Computed values

According to r2SCAN meta-GGA, Lu2TaNbSe8 [P2] (remark: doubtful: the cell and its end members may not have kept one structure) has a mixing energy relative to LuTaSe4 and LuNbSe4 in the P2/c structure of 0.172 meV atom⁻¹.